DFT results

vdW-DF run on Co2TaTe3 (space group No. 11), 2D sheet, 2 ML finished: vacuum work function = 4.4 eV
PBEsol run on KRuO4 (space group I41/a), (100) surface, 8.5 Å film finished: vacuum work function = 4.9 eV
HSE06 run on B2Pt3 (space group No. 167), (10-10) face, d_slab = 3.4 Å finished: vacuum work function = 5.1 eV
HSE12s+SOC run on PtGaGe (space group F-43m), (110) surface, 8.4 Å film finished: vacuum work function = 4.9 eV
r²SCAN run on AlGa4In (space group No. 12), (100) face, d_slab = 6.8 Å finished: vacuum work function = 3.9 eV
r²SCAN run on GeMn2Rh3 (space group No. 65), (010) face, d_slab = 12.8 Å finished: vacuum work function = 4.6 eV
PBEsol run on Ni2Cu7 (space group P-31m), (10-10) surface, 7.5 Å film finished: vacuum work function = 4.5 eV
AM05 run on GeZr2, (100) surface slab, thickness ≈ 10 Å, Hf substituted for the outermost Zr finished: vacuum work function = 3.2 eV
v2-sregTM run on NpRu2Si2 (space group No. 139), (100) face, d_slab = 4.1 Å finished: vacuum work function = 4.6 eV
HSE06 run on Au2CoPdSn4 (space group No. 12), (010) face, d_slab = 6.2 Å finished: vacuum work function = 4.4 eV
v2-sregTM run on PPtRu, (110) surface slab, thickness ≈ 8 Å, Ni substituted for the outermost Pt finished: vacuum work function = 4.7 eV
r²SCAN run on BaCo2Ga5 (space group No. 71), (010) face, d_slab = 13.7 Å finished: vacuum work function = 3.7 eV
PBEsol run on V2W (space group No. 164), (10-10) face, d_slab = 3.7 Å finished: vacuum work function = 4.3 eV
PBEsol run on Au2InSb (space group No. 187), (11-20) face, d_slab = 6.5 Å finished: vacuum work function = 4.6 eV
HSE06 run on IrNb2Pd, (110) surface slab, thickness: approx. 8 Å finished: vacuum work function = 4.1 eV
PBEsol run on Al2C2MoNb3 (space group No. 156), (11-20) face, d_slab = 7.7 Å finished: vacuum work function = 3.7 eV
r²SCAN run on Au2MgMn, (110) surface slab, thickness ≈ 9 Å, Al substituted for the outermost Mg finished: vacuum work function = 4.5 eV
PBEsol run on Al6La2PtSi4 (space group No. 166), (10-11) face, d_slab = 3.6 Å finished: vacuum work function = 4.1 eV
r²SCAN run on CaMgY2 (space group P4/mmm), (110) surface, 7.9 Å film finished: vacuum work function = 3.1 eV
PBEsol run on CCrNZr (space group No. 160), (11-20) face, d_slab = 7.9 Å (remark: not the ground state; doubtful) finished: vacuum work function = 3.2 eV
vdW-DF2 run on CuGe2As3 (space group Cc), (010) surface, 17.8 Å film (remark: doubtful) finished: vacuum work function = 4.9 eV
HSE03 run on NbW4 (space group C2/m), (100) surface, 13.0 Å film finished: vacuum work function = 4.4 eV
HSE06 run on AlBaCuSi2 (space group No. 119), (100) face, d_slab = 4.3 Å finished: vacuum work function = 2.9 eV
PBEsol run on AsIrSb (space group No. 14), (110) face, d_slab = 8.5 Å finished: vacuum work function = 4.6 eV